Computed values

At the HISS level, O vacancy with 2 added H atoms near the amorphous La2O3/amorphous SiO2 interface (1.6 Å into the amorphous SiO2 from interface 1) (remark: one site in one model; a metastable level in HSE06; the same calculation in HSE06 missed its lab check) shows a transition level above valence band of amorphous La2O3 (+1/0) of 0.58 eV.